Computed values

## N(CH3)2 adsorbed on Mo(110) precovered with 10.7 O per nm², 1.12 nm² cell
rev-vdW-DF2 results
remark: the layer has a lower arrangement that the search missed
minimum bond length from adsorbed-species hydrogen to surface molybdenum: 2.14 Å
minimum bond length from adsorbed-species nitrogen to surface molybdenum: 2.12 Å
max. C-H bond length (adsorbate): 1.12 Å
max. C-N bond length (adsorbate): 1.48 Å